Within HSE06, h-ScN is found to have a calculated minimum direct energy gap of 2.312 eV. As measured, ScN (rock-salt, Fm-3m) has a smallest direct gap of 2.1 eV.